O-site H (H_O) in a low-density amorphous InGaZnO4 model (5.24 g/cm³), charge 0, H coordinated by Zn at 1.68 Å and In at 1.90 Å, nearest-neighbour O of H at 2.78 Å
functional: r²SCAN
remark: a learned potential made the glass
Bader charge of H: -0.38 e

an O vacancy holding one H in amorphous In-Ga oxide (In:Ga = 3:1), charge 0, with H bonded to Ga at 1.54 Å, and 2.27 Å from the nearest O
functional: r²SCAN
remark: a learned potential made the glass
Bader charge of H: -0.38 e

ZnTe (F-43m, no. 216), H in an interstitial site at the intrinsic (111) stacking fault, defect charge of +1
functional: r²SCAN
Bader charge of H (on the lowest site in the fault): -0.24 e
distance from H to its nearest atom (on the lowest site in the fault): 1.684 Å
Bader charge of H (far from the fault): -0.24 e
distance from H to its nearest atom (far from the fault): 1.685 Å

single H substituting for one O in amorphous Ga–Zn oxide of composition Ga:Zn = 5:1, charge 0, H coordinated by Ga at 1.71 Å and Zn at 1.74 Å, nearest-neighbour O of H at 2.61 Å
functional: r²SCAN
remark: a learned potential made the glass
Bader charge of H: -0.46 e

interstitial H in a non-crystalline In-Ga-Zn mixed oxide (In:Ga:Zn = 2:1:2 by moles of metal), charge 0, H coordinated by Zn at 1.68 Å and Ga at 1.99 Å, nearest-neighbour O of H at 2.15 Å
functional: r²SCAN
remark: a learned potential made the glass
Bader charge of H: -0.18 e

IrAl (Pm-3m, no. 221), interstitial H diffusion, at the top of the highest barrier on the 3D diffusion pathway, 1 Ir and 2 Al neighboring H
functional: r²SCAN
remark: the real crystal is probably full of vacancies, unlike this ideal one
Bader charge of H: -0.44 e
Bader volume of H: 3.5 Å³

interstitial H in amorphous In-Ga-Zn oxide (In:Ga:Zn = 1:1:2), charge 0, with H bonded to Zn at 1.75 Å, and 2.28 Å from the nearest O
functional: r²SCAN
remark: a learned potential made the glass
Bader charge of H: -0.13 e

TaC (Fm-3m), H migration by the interstitial mechanism, at the highest saddle for diffusion in three dimensions, H next to 1 C and 3 Ta
functional: r²SCAN
Bader charge of H: -0.30 e
Bader volume of H: 2.8 Å³

interstitial H in a non-crystalline In-Ga-Zn mixed oxide (In:Ga:Zn = 1:3:6 by moles of metal), charge state 0, H bonded to two Zn atoms (1.66 and 1.73 Å), closest O 2.52 Å away from H
functional: r²SCAN
remark: a learned potential made the glass
Bader charge of H: -0.30 e

TaB2 (P6/mmm, no. 191), H_i center, ground-state configuration, H adjacent to 2 B and 3 Ta
functional: r²SCAN
remark: the real crystal is probably full of vacancies, unlike this ideal one
Bader charge of H: -0.45 e
Bader volume of H: 2.9 Å³

Pd (Fm-3m, no. 225), H_i center, ground-state site if zero-point motion is ignored, H adjacent to 4 Pd
functional: r²SCAN
remark: run without spin, though r2SCAN would give the crystal moments
Bader charge of H: -0.06 e
Bader volume of H: 2.4 Å³

V_OH defect (one H inside an O vacancy) in a-In-Ga-Zn-O with In:Ga:Zn = 1:3:2, charge 0, H coordinated by Zn at 1.65 Å and In at 2.16 Å, nearest-neighbour O of H at 2.81 Å
functional: r²SCAN
remark: a learned potential made the glass
Bader charge of H: -0.42 e

interstitial H in a non-crystalline In-Ga-Zn mixed oxide (In:Ga:Zn = 5:1:3 by moles of metal), charge 0, H coordinated by Zn at 1.79 Å and In at 1.96 Å, nearest-neighbour O of H at 2.33 Å
functional: r²SCAN
remark: a learned potential made the glass
Bader charge of H: -0.18 e

single H substituting for one O in amorphous In–Ga oxide of composition In:Ga = 1:1, q = 0, H–Ga = 1.57 Å, nearest O at 2.61 Å from H
functional: r²SCAN
remark: a learned potential made the glass
Bader charge of H: -0.41 e

hydrogen interstitial (H_i) in amorphous In-Zn oxide with In:Zn = 1:3, charge state 0, H bonded to two Zn atoms (1.74 and 1.84 Å), closest O 2.30 Å away from H
functional: r²SCAN
remark: a learned potential made the glass
Bader charge of H: -0.19 e

V_OH defect (one H inside an O vacancy) in a-In-Ga-Zn-O with In:Ga:Zn = 5:1:6, q = 0, d(H–Zn) = 1.62, 1.81, 1.90 Å, shortest d(H–O) = 2.30 Å
functional: r²SCAN
remark: a learned potential made the glass
Bader charge of H: -0.45 e